an isolated slab with 8 metal-atom layers built from bulk P21/c HfO₂ in the (110) orientation (1 added O (peroxo) per side per 38 Å² cell) was studied in r2SCAN+rVV10 (remark: not checked against measurements), where its mean bond length of O bound to 3 cations (at the surface) equals 2.11 Å, its mean Bader charge of O bound to 3 cations (at the surface) equals -1.30 e, its mean bond length of peroxide O bound to 2 cations (at the surface) equals 2.20 Å and its mean Bader charge of peroxide O bound to 2 cations (at the surface) equals -0.69 e. Within r2SCAN+rVV10, a T-phase (P42/nmc) Hf₀.₅Zr₀.₅O₂ (100) film with 8 layers of metal ions and vacuum on both sides (1 H₂O adsorbed on each side of the slab per 37 Å² cell, Hf and Zr on alternating planes, indexed to a 3.6 × 3.6 × 5.2 Å bulk cell) (remark: not checked against measurements; it may have no barrier to the lower form; sensitive to the arrangement of H; only metastable) is found to have a mean bond length of O bound to 3 cations (at the face with the lower vacuum level) of 2.10 Å, a mean Bader charge of O bound to 3 cations (at the face with the lower vacuum level) of -1.31 e, a mean bond length of OH bound to 1 cation (at the face with the lower vacuum level) of 2.01 Å, a mean Bader charge of OH bound to 1 cation (at the face with the lower vacuum level) of -0.68 e, a mean bond length of OH bound to 2 cations (at the face with the lower vacuum level) of 2.22 Å and a mean Bader charge of OH bound to 2 cations (at the face with the lower vacuum level) of -0.71 e. a T-phase (P42/nmc) ZrO₂ (101) film with 8 layers of metal ions and vacuum on both sides (Miller indices refer to a 3.6 × 3.6 × 5.2 Å cell, 4 O per 45 Å² cell on each surface replaced by 2 F each) was studied in r2SCAN+rVV10 (remark: not checked against measurements; it may have no barrier to the lower form; only metastable), where its mean bond length of O bound to 3 cations (at the face with the higher vacuum level) equals 2.11 Å, its mean Bader charge of O bound to 3 cations (at the face with the higher vacuum level) equals -1.30 e, its mean bond length of O bound to 4 cations (at the face with the higher vacuum level) equals 2.21 Å and its mean Bader charge of O bound to 4 cations (at the face with the higher vacuum level) equals -1.34 e.